ordered Sn0.2Ge0.4Si0.4 in Imm2, no. 44 by optPBE-vdW -> density of states within about 0.2 eV of the Fermi level 0.025 states/eV per atom
ordered Sr0.25Ca0.75Ge in Cm, no. 8, uniaxial [100] strain of +2% by r2SCAN meta-GGA -> density of states within about 0.2 eV of the Fermi level 0.346 states/eV per atom, energy relative to the unstrained cell 2.831 meV/atom, uniaxial stress, positive in tension 1.686 GPa
GeMo2 in P4/nmm, no. 129, with the lattice vectors of Ti2Ge by WC -> density of states within about 0.2 eV of the Fermi level 0.838 states/eV per atom
AgIn2 in P4/mmm, no. 123 by LAK -> density of states within about 0.2 eV of the Fermi level 0.380 states/eV per atom
rhenium ditelluride in P-6m2, no. 187 by TASK -> density of states within about 0.2 eV of the Fermi level 0.581 states/eV per atom
CSiTi2 in P4/mmm, no. 123, uniaxial [100] strain of +0.5% by HSE06 hybrid DFT -> density of states within about 0.2 eV of the Fermi level 0.102 states/eV per atom, energy relative to the unstrained cell 0.288 meV/atom, uniaxial stress, positive in tension 1.413 GPa
Hf4BN3 in Pm-3m by OFR2 -> density of states within about 0.2 eV of the Fermi level 0.274 states/eV per atom
CuAl2-type CuIn2 by rMS-RPBEl -> density of states within about 0.2 eV of the Fermi level 0.367 states/eV per atom
Mo2IrRh in I4/mmm by r2SCAN meta-GGA -> density of states within about 0.2 eV of the Fermi level 0.483 states/eV per atom, mean Fermi velocity 7.446 10⁵ m/s, Drude plasma energy (mean over directions) 7.412 eV, Drude plasma energy (in the basal plane) 7.657 eV, Drude plasma energy (along c) 6.896 eV, resistivity times mean free path, ρλ (mean over directions) 7.545 10⁻¹⁶ Ω m²
Cu3Nb in I4/mmm, no. 139, with the lattice vectors of NbAl3 by DFT (PBEsol) -> density of states within about 0.2 eV of the Fermi level 1.099 states/eV per atom, mean Fermi velocity 2.545 10⁵ m/s
BCaCu3 in P-6m2, no. 187 by WC+SOC -> density of states within about 0.2 eV of the Fermi level 0.429 states/eV per atom
Cu4RuTi3 in P4/mmm, no. 123 by r2SCAN+D3(BJ)-ATM -> density of states within about 0.2 eV of the Fermi level 0.402 states/eV per atom, spin polarisation near the Fermi level 3.15 %, largest spin moment on one atom 0.411 μB